{"compound": "InAu2", "space_group": "Cmc21", "system": "(100)-oriented surface, 6.6 Å thick film", "method": "GGA-PBEsol", "remark": "doubtful: the cells may differ in a second way, such as a distortion that only some of them made, so their differences needn't come from the stated change", "average distance from each atom to its closest neighbor [Å]": 2.805, "film thickness (nucleus to nucleus) [Å]": 4.890, "shortest interatomic distance d_min [Å]": 2.763}
{"compound": "Zn5Mg3S5Se3", "space_group": "P3m1", "system": "neutral Zn monovacancy (site 2 of 5), calculated in a cell of 48 atoms", "method": "r²SCAN", "calculated widest band gap in the vicinity of the Fermi level [eV]": 2.249, "calculated HOMO-LUMO gap [eV]": 0.000}
{"compound": "AlCo2Si2", "space_group": "P-3m1", "system": "Sc substitutional on Al, sublattice concentration 1/9", "method": "HSE", "remark": "doubtful: it includes the strain energy of another functional's geometry", "substitution energy E_sub [eV]": 0.57}
{"compound": "Ti5Ge3", "space_group": "Fmmm", "system": "neutral Ti monovacancy (14-fold site), calculated in a cell of 32 atoms", "method": "HSE", "electronic density of states near the Fermi level (within about 0.4 eV) [states/eV per atom]": 0.702}
{"compound": "Al2CuCr", "space_group": "P4/mmm", "method": "GGA-PBEsol", "lattice parameter along the a axis [Å]": 3.923, "length of lattice vector c [Å]": 3.329}
{"compound": "In3Pd2Hf3", "space_group": "P-62m", "system": "(10-10)-oriented surface, 12.9 Å thick film", "method": "AM05", "remark": "doubtful: it includes the strain energy of another functional's geometry", "surface energy per unit area [J/m^2]": 1.91}
{"compound": "Ta5Mo", "space_group": "P4/mmm", "system": "(110) surface, 4.6 Å film", "method": "r²SCAN", "surface energy per unit area [J/m^2]": 2.69}
{"compound": "PtIr2Ge4", "space_group": "C2/m", "system": "(001)-oriented surface, 5.6 Å thick film", "method": "SOGGA", "remark": "doubtful: it includes the strain energy of another functional's geometry", "surface energy per unit area [J/m^2]": 1.51}
{"compound": "LiAuS2", "space_group": "C2/m", "system": "(100) surface, 10.1 Å film", "method": "GGA-PBEsol", "electron affinity (EA) [eV]": 5.41}
{"compound": "InAl3PAs3", "space_group": "Pmm2", "method": "DD-RSH-CAM", "calculated widest band gap in the vicinity of the Fermi level [eV]": 2.009, "calculated HOMO-LUMO gap [eV]": 2.009}
{"compound": "Nb2Ta4C3", "space_group": "P31m", "system": "neutral Ta self-interstitial, calculated in a cell of 27 atoms", "method": "r²SCAN", "electronic density of states near the Fermi level (within about 0.4 eV) [states/eV per atom]": 0.333}
{"compound": "Ga5VTi4", "space_group": "P4/mmm", "method": "HSE", "calculated energy band gap [eV]": 0.00}
{"compound": "RhNdSi3", "space_group": "I4mm", "method": "GGA-PBEsol", "electronic density of states near the Fermi level (within about 0.2 eV) [states/eV per atom]": 1.092, "near-EF spin polarization [%]": 72.18, "largest atomic spin magnetic moment [μ_B]": 3.167}
{"compound": "MgZr4Zn", "space_group": "P4/mmm", "system": "(110) surface, 4.4 Å film", "method": "r²SCAN", "electronic density of states near the Fermi level (within about 0.2 eV) [states/eV per atom]": 1.328}
{"compound": "rock-salt InAs", "space_group": "Fm-3m", "system": "Mo substituting for In, 1 in 16", "method": "LDA", "remark": "doubtful: it includes the strain energy of another functional's geometry", "substitution energy E_sub [eV]": 0.70}
{"compound": "ZnCdS2", "space_group": "Pmc21", "system": "(010)-oriented surface, 6.9 Å thick film", "method": "r²SCAN", "calculated energy band gap [eV]": 2.43}
{"compound": "TaCo2Al", "space_group": "Fm-3m", "system": "(110) surface, 6.2 Å film", "method": "GGA-PBEsol", "magnetic moment [μB/atom]": 0.00}
{"compound": "B20 PtAl", "space_group": "P213", "system": "Ag substituting for Pt, 1 in 16", "method": "rev-vdW-DF2", "remark": "doubtful: it includes the strain energy of another functional's geometry", "substitution energy E_sub [eV]": 1.61}
{"compound": "CoPTe", "space_group": "Pmn21", "system": "neutral antisite Te on the P sublattice, vs. pure elements, 24 atoms/cell", "method": "GGA-PBEsol", "ΔEf [eV]": 1.13}
{"compound": "NiRu2Sc3", "space_group": "P4/mmm", "method": "vdW-DF-cx", "calculated energy band gap [eV]": 0.00}
{"compound": "Cu2CrS4", "space_group": "P-42m", "method": "rVV10", "formation energy [eV atom⁻¹]": -0.48}
{"compound": "La3Pt2Ge4", "space_group": "C2/m", "method": "GGA-PBEsol", "electronic density of states near the Fermi level (within about 0.4 eV) [states/eV per atom]": 0.523}
{"compound": "MnV3Zr2", "space_group": "R-3m", "method": "r²SCAN", "electronic density of states near the Fermi level (within about 0.4 eV) [states/eV per atom]": 1.039}
{"compound": "BiY2Te", "space_group": "R-3m", "system": "(11-20)-oriented surface, 10.9 Å thick film", "method": "r²SCAN", "electronic density of states near the Fermi level (within about 0.2 eV) [states/eV per atom]": 0.526}